At the r2SCAN on HSE06 geometries level, a Fe interstitial defect (Feᵢ) in alpha-GaN (charge +2, spin 2, about Cs symmetry, nucleus: N with 1 Fe at 1.93 Å and 4 Ga at 1.99 to 2.20 Å, 1.93 Å from the atom with the most spin) shows a ¹⁴N nuclear quadrupole coupling constant of -0.25 MHz and a net unpaired spin inside the atomic Voronoi polyhedron of 0.209 electrons.
According to r2SCAN on HSE06 geometries, a H interstitial defect (Hᵢ) in beta-Si₃N₄ (charge 0, spin 1/2, about C3h symmetry, nucleus: N with 3 Si at 1.74 Å, 2.8 Å from the atom with the most spin, mean of 6 alike) (remark: this charge is never the stable one) has a ¹⁴N nuclear quadrupole coupling constant of -2.30 MHz and a net unpaired spin inside the atomic Voronoi polyhedron of 0.009 electrons.
According to r2SCAN on HSE06 geometries, the Al vacancy next to B incorporated on the Al sublattice (V_Al–B_Al) in wurtzite AlN (charge 0, spin 3/2, about C1 symmetry, nucleus: N with 3 Al at 1.86 to 1.88 Å, 3.51 Å from the atom with the most spin) has a ¹⁴N nuclear quadrupole coupling constant of 4.58 MHz and a net unpaired spin inside the atomic Voronoi polyhedron of 0.693 electrons.